trigonal LaAgCdSb₂ in P3m1 was studied in DFT-LDA, where its lowest optical phonon at the zone centre (negative if imaginary) equals 42.61 cm⁻¹. tetragonal VSbO₅ in P4/nmm was studied in BEEF-vdW, where its formation energy equals -1.67 eV per atom. trigonal In₂Ga₂AsSb₃ in P3m1 was studied in DFT (PBEsol) (remark: without LO-TO splitting), where its highest zone-center phonon equals 212 cm⁻¹. Within DFT (PBEsol), wurtzite ZnTe in P6₃mc (-0.75% (101̄0) biaxial strain) is found to have an energy relative to the unstrained cell of 0.935 meV/atom and a mean in-plane stress, positive in tension of -0.720 GPa.